Computed values

the 180° domain wall on (100) in polar orthorhombic (Pca21) ZrO2, with the tetragonal pattern kept and the polar layers in register by HSE06 on r2SCAN+rVV10 geometries (remark: not checked against measurements) => domain wall energy 167 mJ/m², Em of the whole wall for one step, with O retained in its cation tetrahedron 74.0 mJ/m²